DFT results

| Crystal | Case | Method | Remark | Areal density of contacts between hafnium in the film and tantalum in the electrode [per nm²] | Shortest Hf(film)–Ta(electrode) distance [angstrom] | Average contact length d_avg from hafnium in the film to tantalum in the electrode [angstrom] |
|---|---|---|---|---|---|---|
| FE Hf0.5Zr0.5O2 (orthorhombic, Pca21, (001) orientation) contacted on both sides by TaC(001) electrodes shorted together | 8 cation planes thick, ordered alloy, rock-salt TaC strained to fit the film, abrupt single-domain model, polarization counted from cubic fluorite, at the interface that the polarization points toward | r²SCAN+rVV10 | not checked against measurements; the electrode is strained by up to 5.3% | 15.1 | 3.19 | 3.52 |
| polar Pca2_1 Hf0.5Zr0.5O2(001) slab between the Ta faces of two TaN(111) electrodes shorted together | 8 cation planes thick, ordered alloy, rock-salt TaN strained to fit the film, abrupt single-domain model, polarization counted from cubic fluorite, with 1/2 F added for each outermost cation at its top interface, polarized away from the top interface, at the interface that the polarization points toward | r²SCAN+rVV10 | not checked against measurements; an electrode reconstructed | 15.1 | 2.92 | 3.36 |